Computed values

r²SCAN predicts that a neutral iridium-on-aluminum antisite in AlIr₃ [Pm-3m, #221] (32-atom supercell) has a density of states within about 0.4 eV of the Fermi level of 0.796 states/eV per atom.

PBE+D3(BJ) predicts that a chlorine dopant on a sulfur site (site 2 of 2) in Pt₂S₂SeTe [P3m1, #156] (site fraction 1/8) has a density of states within about 0.4 eV of the Fermi level of 0.339 states/eV per atom.

r²SCAN predicts that Ga₂InAl₃Te₄S₄ [Pm, #6] has a density of states within about 0.4 eV of the Fermi level of 0.128 states/eV per atom.

PBEsol predicts that Zr₂CN [R-3m, #166] has a density of states within about 0.4 eV of the Fermi level of 0.248 states/eV per atom.

optB88-vdW predicts that As substituting for Se (site 3 of 3) in HfTiSSe3 [P3m1] (1 in 12) has a density of states within about 0.4 eV of the Fermi level of 0.236 states/eV per atom.

PBE predicts that germanium (Ge) [Ia-3, #206] has a density of states within about 0.4 eV of the Fermi level of 0.181 states/eV per atom.

revPBE predicts that platinum on a lattice site in ferrite (iron) (site fraction 1/32) has a density of states within about 0.4 eV of the Fermi level of 0.894 states/eV per atom, a spin polarisation near the Fermi level of 16.79 %, a net spin moment of the cell of 72.3 μB and a largest spin moment on one atom of 2.380 μB.

PW91 predicts that SnCuAg₂ [Pmm2, #25] has a density of states within about 0.4 eV of the Fermi level of 0.270 states/eV per atom.

PBEsol predicts that Al₂VTi₃C₂ [P3m1, #156] has a density of states within about 0.4 eV of the Fermi level of 0.448 states/eV per atom.

PBE gives a zinc dopant on a platinum site in SnHgPt [F-43m, #216] (site fraction 1/8) a density of states within about 0.4 eV of the Fermi level of 0.391 states/eV per atom.

r²SCAN predicts that SnGe [Fmmm, #69] (at a (001) biaxial strain of +3%) has a density of states within about 0.4 eV of the Fermi level of 0.420 states/eV per atom.

PBEsol gives a neutral vacant nitrogen site (site 2 of 3) in Ti₇ZrN₄ [Amm2, #38] (24-atom supercell) a density of states within about 0.4 eV of the Fermi level of 0.645 states/eV per atom.

r²SCAN predicts that CuAuLi [Imma, #74] has a density of states within about 0.4 eV of the Fermi level of 0.286 states/eV per atom.

rev-vdW-DF2 gives an arsenic dopant on a tellurium site in HfWSe₂Te₂ [P-6m2, #187] (site fraction 1/8) a density of states within about 0.4 eV of the Fermi level of 0.402 states/eV per atom.

PBE gives Sb substituting for Ge (4-fold site) in Ge3C [C2/m] (16.7% Sb) a density of states within about 0.4 eV of the Fermi level of 0.184 states/eV per atom.

PBEsol predicts that a tin dopant on an indium site in InBSb₂ [P-4m2, #115] (site fraction 1/8) has a density of states within about 0.4 eV of the Fermi level of 0.213 states/eV per atom.

PBEsol predicts that an oxygen dopant on a nitrogen site in ZrHfN₂ [P-6m2, #187] (biaxial ε_∥ = -1.2% on (0001), 25% O) has a density of states within about 0.4 eV of the Fermi level of 0.308 states/eV per atom.

LDA gives AgMg [R-3m, #166] a density of states within about 0.4 eV of the Fermi level of 0.278 states/eV per atom.

GFN1-xTB (tight binding) gives a neutral vacant sulfur site in MoTiSSe₃ [P3m1, #156] (24-atom supercell) (remark: doubtful: it relaxed to a cell whose proportions differ from the given one's by over 8%) a density of states within about 0.4 eV of the Fermi level of 0.592 states/eV per atom.

PBEsol predicts that RuTiBa₂O₆ [Fm-3m, #225] has a density of states within about 0.4 eV of the Fermi level of 0.312 states/eV per atom, a spin polarisation near the Fermi level of -44.38 % and a largest spin moment on one atom of 1.024 μB.

SCAN gives an oxygen dopant on a nitrogen site (next to 3 Ta and 3 W) in WTa₃N₄ [P-6m2, #187] (25% O doping) a density of states within about 0.4 eV of the Fermi level of 0.211 states/eV per atom.

r²SCAN predicts that TaHfO₄ [P4/mmm, #123] (remark: doubtful) has a density of states within about 0.4 eV of the Fermi level of 0.553 states/eV per atom.

PBE predicts that Sb substituting for Te in CoNiTe2 [P-3m1] (16.7% Sb) has a density of states within about 0.4 eV of the Fermi level of 0.793 states/eV per atom.

r2SCAN+D3(BJ) gives In substituting for Sn in Ca2SnGe [Amm2] (25% In) a density of states within about 0.4 eV of the Fermi level of 0.332 states/eV per atom.